Sc8TaSbS4 (Amm2, no. 38)
functional: r²SCAN
remark: doubtful: the cell and its end members may not have kept one structure
enthalpy of mixing ΔH_mix from the Cmcm end members Sc4SbS2 and Sc4TaS2: -16.68 meV per atom